Simulation summary

formula & symmetry & system & theory & remark & energy of substitution [eV] \\
\hline
monoclinic SbP$_5$ & Cm, monoclinic & As substituting for P ($\mathrm{As_{P}}$) (site 2 of 5), substituted fraction x = 1/30 & HSE06+D3(BJ) & doubtful: it includes the strain energy of another functional's geometry & 0.07 \\
β-molybdenum digermanide & - & Au substituting for Ge ($\mathrm{Au_{Ge}}$), substituted fraction x = 1/18 & optB88-vdW & doubtful: it includes the strain energy of another functional's geometry & 1.23 \\
tetragonal Hf$_3$Ge$_2$ & P4/mbm, tetragonal & vanadium substituting for Ge, substituted fraction x = 1/12 & PBEsol & - & 2.73 \\
monoclinic niobium diarsenide & C2/m, monoclinic & vanadium substituting for Nb, substituted fraction x = 1/16 & optB88-vdW & doubtful: it includes the strain energy of another functional's geometry & 0.67 \\
Ca2Al2O5 & Ima2 & Co substituting for Ca, 1 in 8 & r²SCAN+rVV10 & - & 5.34 \\
wolframite indium orthoniobate & - & Ir substituting for Nb ($\mathrm{Ir_{Nb}}$), substituted fraction x = 1/4 & BLYP & doubtful: it includes the strain energy of another functional's geometry & 8.00 \\
tetragonal Si$_6$Ge$_5$Sn & P$\bar{4}$m2, tetragonal & As substituting for Ge ($\mathrm{As_{Ge}}$) (site 3 of 3), substituted fraction x = 1/20 & PBEsol & - & 0.30 \\
Sn2SiGe3 & P1 & P substituting for Ge (site 3 of 6), 1 in 12 & PBEsol & doubtful & 0.04 \\